Computed values

AlN (space group Fm-3m), +3.6% shear strain between [110] and [001] / MEAM (force field) / energy relative to the unstrained structure: 9.419 meV/atom / τ: 9.836 GPa
SnGe4C (space group I-4m2), at 3 GPa / SOGGA / D(E) averaged from about 0.2 eV below to about 0.2 eV above E_F: 0.250 states/eV per atom
PdY2Ge (space group #38) / HSE06 / lowest optical phonon frequency at Γ (imaginary shown as negative): 92.01 cm^-1
Ti3MoSi2 (space group Fmm2) / MS-B86bl / computed bandgap: 0.00 eV
PbSrP (space group #129) / HSE06 (remark: without LO-TO splitting) / top zone-centre optical mode: 330 cm^-1
Pt2CuSi (space group #12) / MACE-MPA-0 (machine-learned potential) (remark: doubtful: it relaxed to a cell whose proportions differ from the given one's by over 8%) / lowest optical phonon frequency at Γ (imaginary shown as negative): -26.75 cm^-1
Ga2Cu2SeS3 (space group #5) / HSE06 / computed bandgap: 1.96 eV; vs observed: CuGaS1.5Se0.5 (alloy, I-42d): optical gap = 2.14 eV (absorption)
SnGaTi4 (space group #187), under biaxial strain of -1.5% in the (11-20) plane / GGA-PBEsol / lowest optical phonon frequency at Γ (imaginary shown as negative): 83.59 cm^-1
Al2Ga2N3As (space group #6) / PET-MAD-S 1.6 (machine-learned potential) / enthalpy of formation: -0.71 eV per atom
Na2CaGeCl6 (space group R3), at 0.5 GPa / HSE06 / computed minimum direct energy gap: 5.067 eV
BiAuAs (space group #156) / rMS-RPBEl / D(E) averaged from about 0.2 eV below to about 0.2 eV above E_F: 0.461 states/eV per atom / average v_F: 8.874 10⁵ m/s
Ag3SbO4 (space group #218), +2% uniaxial deformation along [110] / HSE12 / energy relative to the unstrained structure: 0.558 meV/atom / tension-positive uniaxial stress: 0.521 GPa
PbMnY (space group #194) / GGA-PBEsol (remark: without LO-TO splitting) / top zone-centre optical mode: 193 cm^-1
ordered ZnS0.5Te0.5 (space group #156) / PBE0-1/3 (remark: without LO-TO splitting) / top zone-centre optical mode: 332 cm^-1
IrTi2 (space group #140), same cell size and shape as Zr2Ir / r²SCAN / mean distance to the closest neighbouring atom: 2.770 Å / mean Ti-site bond distance (CN = 15): 3.292 Å
Rb2TeCl4I2 (space group I4/m) / B3LYP / computed minimum direct energy gap: 3.240 eV